Simulation summary

r2SCAN+rVV10 gives a surface Ru atom (bonded to 9 Ru; 1.2 Å below the surface's top heavy atom; one of 4 alike) of (2×2)-O_hcp/Ru(0001) at θ_O = 0.25 a shortest Ru-Ru bond distance of 2.55 angstrom and a largest bonded Ru–Ru distance of 2.70 angstrom.